First-principles data

* Cs5Nb2S4Cl9 (Immm), Zr substituting for Nb, 1 in 4: HSE06 a 7.422 Å, b 10.50 Å, c-axis length 16.69 Å, average distance from the dopant site to its 9 nearest neighbors 2.678 Å, volume change per atom 0.642 %